Calculated properties

CuPt-ordered Ga$_{0.5}$Al$_{0.5}$As(11$\bar{2}$0) surface (space group R3m, #160), 16.0 Å film by GGA-PBEsol => theoretical lowest direct bandgap 1.139 eV
TiSn2Se6 (space group R-3) by PBE+D3(BJ) => lattice parameter a 6.586 Å, c-axis length 17.23 Å